Calculated properties

When LiTaTe3O12 (space group P1) is calculated with r²SCAN, the avg. Bader vol. (Li) is 2.9 Å³, the avg. Bader vol. (Ta) is 8.9 Å³, the avg. Bader vol. (Te) is 8.3 Å³ and the avg. Bader vol. (O) is 13.3 Å³. We ran r²SCAN on double perovskite Ca2LaRuO6 and found that its energy above the convex hull is 83 meV per atom, its cohesive energy is 5.78 eV/atom and its mass density is 5.08 g/cc. When Sc3Ni2Sn4 (space group C2/m) is calculated with r²SCAN, the (ρλ)_max (worst transport axis) is 47.2 ×10⁻¹⁶ Ω m². When NaCdZr2F11 (space group C2/m) is calculated with HSE, the calculated smallest direct gap is 8.31 eV and the calculated band gap with SOC is 8.26 eV. When CuMnBr6 (space group C2/m) is calculated with r2SCAN+SOC, the local orbital moment on Cu with [−0.83 0 1] as the spin quantisation axis is 0.039 Bohr magnetons, the local orbital moment on Mn with [−0.83 0 1] as the spin quantisation axis is 0.045 Bohr magnetons, the μ_orb of Cu (spins ∥ b) is 0.013 Bohr magnetons and the μ_orb of Mn (spins ∥ b) is 0.046 Bohr magnetons. When LaNi2GeP (space group P4/nmm) is calculated with r²SCAN, the La-5d N(E_F) per eV per La atom is 0.40, the La-4f N(E_F) per eV per La atom is 0.094, the Ni-3d N(E_F) per eV per Ni atom is 0.55, the Ge-4s N(E_F) per eV per Ge atom is 0.074, the Ge-4p N(E_F) per eV per Ge atom is 0.24 and the P-3p N(E_F) per eV per P atom is 0.34. When ZnCoGeO4 (space group Cmcm) is calculated with r2SCAN+U, the E_form is -1.67 eV/atom. When Gd3Co2Ge4 (space group C2/m) is calculated with r²SCAN, the elastic stiffness constant C44 is 51.9 GPa, the elastic stiffness constant C55 is 49.3 GPa, the elastic stiffness constant C66 is 77.1 GPa, the elastic stiffness constant C15 is 11.5 GPa, the elastic stiffness constant C25 is 6.7 GPa and the elastic stiffness constant C35 is -14.7 GPa.